{"compound": "O'3-NaNiO2", "space_group": "C2/m", "system": "600 K", "method": "r²SCAN+U", "third-order force as a percentage of the second-order force for classical thermal displacements": 21, "four-phonon share of heat-carrying phonon scattering in per cent": 14, "100 × κ_C/(κ_P + κ_C)": 5}
{"compound": "BiPtAlO6", "space_group": "P-31c", "system": "300 K", "method": "r2SCAN meta-GGA", "third-order force as a percentage of the second-order force for classical thermal displacements": 14, "four-phonon share of heat-carrying phonon scattering in per cent": 2, "100 × κ_C/(κ_P + κ_C)": 2}